Q: What does r2SCAN with HSE06 band edges give for Mn on Cu's site in CuCdGaS3 (Cm) (in the growth that favours it most) (remark: further charges may be stable)?
A: The formation energy for E_F in the middle of the band gap is 0.11 eV.

Task: estimate the r2SCAN with HSE06 band edges result for the point defect Cl_O in ScLiO2 (I4_1/amd) (in the growth that favours it most) (remark: further charges may be stable).
Answer: formation energy for E_F in the middle of the band gap 0.47 eV

Task: estimate the r2SCAN with HSE06 band edges result for the point defect O_F in CuSrSeF (P4/nmm) (in the growth that favours it most).
Answer: formation energy for E_F in the middle of the band gap -0.55 eV

Task: estimate the r2SCAN with HSE06 band edges result for W on Nb's site in tetragonal YNbO4 (I41/a) (in the growth that favours it most).
Answer: formation energy for E_F in the middle of the band gap -0.92 eV